Computed values

Task: estimate the r2SCAN+rVV10 result for iridium at the cadmium position (Ir$_{Cd}$) in hexagonal cadmium(II) selenide.
Answer: Bader charge of the Ir atom in charge state +2 0.32 e and Bader charge of the Ir atom in charge state 0 0.27 e

Q: What does DFT-r2SCAN give for iridium at the gallium position (Ir$_{Ga}$) in ordered Ga$_{0.875}$Al$_{0.125}$As (F-43m, cubic) (an ordered alloy, on the 4a site with 4 As neighbours at a mean 2.46 Å)?
A: The Bader charge of the Ir atom in charge state +2 is -0.22 e, the Bader charge of the Ir atom in charge state +1 is -0.24 e, the Bader charge of the Ir atom in charge state 0 is -0.30 e and the Bader charge of the Ir atom in charge state -1 is -0.35 e.

Q: What does DFT-r2SCAN give for iridium at the yttrium position (Ir$_{Y}$) in YAG (yttrium aluminium garnet)?
A: The Bader charge of the Ir atom in charge state +3 is 2.05 e, the Bader charge of the Ir atom in charge state +2 is 1.89 e, the Bader charge of the Ir atom in charge state +1 is 1.70 e, the Bader charge of the Ir atom in charge state -1 is 0.95 e and the Bader charge of the Ir atom in charge state -2 is 0.49 e.